## baddeleyite-type HfO2, O vacancy complexed with Ba replacing Hf, O site with 3 Hf ligands, mean bond length 2.08 Å, net spin moment 0 μB when the charge is -2 and 1 μB when it is -3
r²SCAN results
remark: a lower electronic state was found; one charge would lose its carrier to a band; the host also self-traps holes; such values missed their lab check
photoluminescence linewidth at 0 K for recombination of a valence-band hole with the defect in charge state -3: 0.47 eV

## 4H-SiC (P63mc), S on C's site next to interstitial N, on the hexagonal site of C, net spin 1 μB at charge 0 and 0 μB at charge -1, in a metastable form at charge -1
HSE06 results
remark: one charge is never the lowest (negative U); one charge would lose its carrier to a band; such values missed their lab check
photoluminescence linewidth at 0 K for recombination of a valence-band hole with the defect in charge state -1: 0.42 eV

## cubic BAs (F-43m, cubic), Fe replacing B, spin-polarized, total moment 5 μB at charge state 0 and 4 μB at charge state -1
r²SCAN results
remark: the spin is unsure; such values missed their lab check
emission linewidth at 0 K for electron capture by the 0 charge state: 0.10 eV
photoluminescence linewidth at 0 K for recombination of a valence-band hole with the defect in charge state -1: 0.10 eV

## beta-Ga2O3 (C2/m, monoclinic), Be replacing Ga, Ga site with 4 O ligands, mean bond length 1.84 Å, net spin moment 1 μB when the charge is 0 and 0 μB when it is -1
DD-r²SCAN results
remark: such values missed their lab check
emission linewidth at 0 K for electron capture by the 0 charge state: 0.62 eV